First-principles data

Formula; Symmetry; Method; Remark; Result
orthorhombic ZrPdGe; Pnma, orthorhombic; r²SCAN; -; magnetic moment per atom 0.00 μB/atom
LaOF(101) on a CaSO4(100) substrate; -; r2SCAN+rVV10; -; "ideal work of separation 0.566 J m⁻²; shortest distance across the interface 2.27 Å; interface dipole potential step ΔV -0.604 eV"
Ir(110)/La2Hf2O7(110) stack; -; r2SCAN+rVV10 with HSE06 band edges; this method failed a lab check: a barrier's change between two metals on one substrate; "n-type Schottky barrier height 2.59 eV; p-type Schottky barrier height 3.32 eV"
tetragonal HfO2(100) on an YF3(010) substrate; -; r2SCAN+rVV10; -; "ideal work of separation 1.34 J m⁻²; shortest distance across the interface 2.04 Å; interface dipole potential step ΔV -1.30 eV"
cubic PaN; Fm-3m, cubic; r²SCAN; -; "r²SCAN work of adhesion Wad with GaN(10−10) 2.01 J m⁻²; interfacial excess energy per unit area in contact with GaN(10−10) at the r²SCAN level 1.76 J m⁻²; Wad/W_coh on GaN(10−10) (r2SCAN) 0.53"
MgF2(110) on top of trigonal SiO2(10-10), lattice match 2; -; r2SCAN+rVV10 with HSE06 band edges; -; "valence band offset (MgF2 relative to SiO2) -1.76 eV; conduction band offset (MgF2 relative to SiO2) 0.0118 eV"
LaOF(100) on top of VFeSb(110), lattice match 3; -; r2SCAN+rVV10 with HSE06 band edges; -; "valence band offset (LaOF relative to VFeSb) -3.54 eV; conduction band offset (LaOF relative to VFeSb) 1.41 eV"
MoSi2(110) on a TlBiS2(10-14) substrate, lattice match 2; -; r2SCAN+rVV10; this method failed a lab check: work of separation; ideal work of separation 1.16 J m⁻²
La0.5Y0.5InO3/PbZrO3 on BiScO3(001); -; a dielectric-dependent hybrid + SOC; this method failed a lab check: barrier for electrons; conduction band offset (PbZrO3 relative to La0.5Y0.5InO3) -0.843 eV
MoSe2(0001) on top of KNdTe2(0001); -; r2SCAN+rVV10 with HSE06 band edges; 4f levels left out; "valence band offset (MoSe2 relative to KNdTe2) -0.990 eV; conduction band offset (MoSe2 relative to KNdTe2) -1.18 eV"
MnO(100) on a SnO2(100) substrate, lattice match 2; -; r2SCAN+rVV10; -; "ideal work of separation 1.62 J m⁻²; shortest distance across the interface 1.95 Å; interface dipole potential step ΔV -2.79 eV"
vertical PtTeSe/SnSe2 heterostructure of monolayers; -; r2SCAN+rVV10; -; "binding energy between the layers 14.0 meV/Å²; interfacial distance 3.39 Å; potential step due to the interface dipole 0.0876 eV"